DFT results

HISS run on LaSc2Ga3 [P4/mmm], -1.6% biaxial strain in the (001) plane finished: computed VBM–CBM gap = 0.00 eV
hybrid DFT (HSE06) run on Ta3In [P4/mmm], +2.4% uniaxial strain along [001] finished: computed VBM–CBM gap = 0.00 eV
DFT (r2SCAN) run on La2Au [P-3m1] finished: computed VBM–CBM gap = 0.00 eV
SCAN run on zinc-blende cadmium telluride finished: computed VBM–CBM gap = 0.97 eV [observed: band gap 1.5 eV (zinc blende)]
hybrid DFT (HSE06) run on TiCuB [P-3m1], on the lattice of TiAuB finished: computed VBM–CBM gap = 0.00 eV
DFT (r2SCAN) run on Mg3ZnO4 [P4/nmm], -0.75% biaxial strain in the (001) plane finished: computed VBM–CBM gap = 3.30 eV
SCAN run on ScCu₂ [P6/mmm], on the lattice of ScZn2 finished: computed VBM–CBM gap = 0.00 eV
DFT-PBEsol run on sulfur trioxide [P6₃22] finished: computed VBM–CBM gap = 0.00 eV
DD-RSH-CAM run on CsHO [Cmc2₁] finished: computed VBM–CBM gap = 7.74 eV
DFT (LDA) run on YSc₂Ga₂N₅ [I4/mmm], on the lattice of YSc2In2N5 finished: computed VBM–CBM gap = 0.00 eV
mBJ run on ScGaAl₂N₄ [P2/m] finished: computed VBM–CBM gap = 2.80 eV
GW (G₀W₀@HSE06) run on vanadyl arsenate [P4/nmm] finished: computed VBM–CBM gap = 4.28 eV
DFT-PBEsol run on LaCoH6 [R-3m] finished: computed VBM–CBM gap = 1.53 eV
hybrid DFT (HSE06) run on Ti₃HfC₂N₂ [Cmmm], on the lattice of Ti3NbC2N2 finished: computed VBM–CBM gap = 0.00 eV
DFT (r2SCAN) run on AgHfNbO₅ [C2/c] finished: computed VBM–CBM gap = 2.66 eV
TPSS run on Pd₂In [Fd-3m] finished: computed VBM–CBM gap = 0.00 eV
rSCAN run on Ti₃CN₂ [P-3m1] finished: computed VBM–CBM gap = 0.00 eV
DD-RSH-CAM run on Cu₂InGaW₄O₁₆ [C2] finished: computed VBM–CBM gap = 3.19 eV
hybrid DFT (HSE06) run on tau-manganese aluminum [P4/mmm], +1% uniaxial strain along [100] finished: computed VBM–CBM gap = 0.00 eV
HSEsol run on BaAuSn [P6₃/mmc], +1.5% biaxial strain in the (11-20) plane, other dimensions held finished: computed VBM–CBM gap = 0.00 eV
optB88-vdW run on CsBi₂F₇ [Cmmm], -0.75% uniaxial strain along [001] finished: computed VBM–CBM gap = 3.79 eV
hybrid DFT (HSE06) run on Pd5AgTe [P4/mmm] finished: computed VBM–CBM gap = 0.00 eV
hybrid DFT (HSE06) run on Mg₂Zn₃Al [R-3m], -1.6% biaxial strain in the (0001) plane finished: computed VBM–CBM gap = 0.00 eV
hybrid DFT (HSE06) run on Ba2GaSi5In2 [Amm2] finished: computed VBM–CBM gap = 0.00 eV
DFT (r2SCAN) run on Zr₄CN₃ [Amm2], on the lattice of Nb4CN3 finished: computed VBM–CBM gap = 0.00 eV
evGW0@r2SCAN run on ScAlN₂ [P3m1], at 5 GPa finished: computed VBM–CBM gap = 4.68 eV
DFT (LDA) run on ScZnGa₅ [P4/mmm] finished: computed VBM–CBM gap = 0.00 eV
r2SCAN-L run on Cd₃BeSeTe₃ [Pmm2] finished: computed VBM–CBM gap = 1.23 eV
DFT-PBEsol run on orthorhombic copper germanium selenide, +1% biaxial strain in the (010) plane finished: computed VBM–CBM gap = 0.00 eV [observed: unstrained Cu2GeSe3 (Imm2): band gap 0.8 eV (thermal gap)]
DFT-PBEsol run on Mg₃CdO₄ [R-3m] finished: computed VBM–CBM gap = 2.30 eV
hybrid DFT (HSE06) run on WMoSn [I4/mmm], +0.5% biaxial strain in the (001) plane finished: computed VBM–CBM gap = 0.00 eV
hybrid DFT (HSE06) run on Cd3Zn3S5Se [P3m1], on the lattice of Mg3Zn3S5Se finished: computed VBM–CBM gap = 2.49 eV